r2SCAN meta-GGA run on Al2B6N5P3 (space group P3m1) finished: harmonic mean of the directional hole effective masses = 0.361 m0, optical transition energy (median) = 7.724 eV
r2SCAN meta-GGA run on Cd3CaSe2Te2 (space group P3m1) finished: harmonic mean of the directional hole effective masses = 0.444 m0
DFT (PBEsol) run on ordered Mg1.5Zn0.5InPN4 (space group P1) (remark: doubtful) finished: harmonic mean of the directional hole effective masses = 1.290 m0
r²SCAN+D3(BJ) run on Ar (space group Im-3m), at 2 GPa (remark: doubtful) finished: harmonic mean of the directional hole effective masses = 1.870 m0
TASK run on lanthanum nickel tantalum oxide (LaNi2TaO6) (space group R3) (remark: doubtful) finished: harmonic mean of the directional hole effective masses = 5.097 m0
r²SCAN+D3(BJ) run on Y2H2BrI3 (space group P-3m1), ordering with P-3m1 symmetry, 20% of pairs unlike finished: harmonic mean of the directional hole effective masses = 1.592 m0, energy relative to the P3m1 ordering with 20% unlike pairs = 0.059 meV/atom
DFT (PBEsol) run on Cd2PbSe2Te (space group P3m1) finished: harmonic mean of the directional hole effective masses = 0.406 m0, optical transition energy (median) = 3.603 eV
DFT (PBEsol) run on ordered Hf0.5Ti1.5SiC3 (space group P3m1), [11-20] axis strained uniaxially by +1.6% (remark: doubtful) finished: harmonic mean of the directional hole effective masses = 2.305 m0
r²SCAN+D3(BJ) run on calcium titanium chloride (CaTiCl6) (space group R-3m) (remark: doubtful: it relaxed to a cell whose proportions differ from the given one's by over 8%) finished: harmonic mean of the directional hole effective masses = 3.539 m0
DFT (PBEsol) run on TlBa2PCl2 (space group P-6m2), +4.5% equibiaxial strain in (0001), other strain components zero (remark: doubtful) finished: harmonic mean of the directional hole effective masses = 5.897 m0
non-SCC DFTB+LJ (tight binding) run on C22H14N2 (space group P21/c), at 4 GPa (remark: doubtful) finished: harmonic mean of the directional hole effective masses = 8.589 m0
r2SCAN meta-GGA run on Sr2Ca2AsBiO (space group I4mm), -1.5% biaxial strain in the (110) plane (remark: doubtful) finished: harmonic mean of the directional hole effective masses = 0.318 m0